formula  symmetry  case  theory  surface energy [J/m2]
Ag₂PdSn  Pmn2₁  (100) facet, 9.4 Å thick film  PET-MAD-S 1.6 (machine-learned potential)  0.86